amorphous SiO2 with 4.1 OH per nm², reaction O-H* + Ru(acac)2(CO)2 → O-Ru(acac)(CO)2* + Hacac (Ru(acac)2(CO)2 = bis(acetylacetonato)dicarbonylruthenium) at a full inhibitor layer of bis(dimethylamino)dimethylsilane (bound by SiMe2(NMe2)2 + H* → SiC4H12N* + C2H7N; 2.1 per nm²), 1.45 nm² cell
functional: rev-vdW-DF2//r2SCAN+rVV10
remark: not checked against measurements; a structure isn't fully relaxed; one patch of a glass that a learned potential made; the slab has a lower form; the top may be a constrained point on the way into the layer
transition-state energy (relative to the separated reactants): 1.89 eV
shift of the transition-state energy by the inhibitor (inhibited less uninhibited surface, each at its best site): 2.03 eV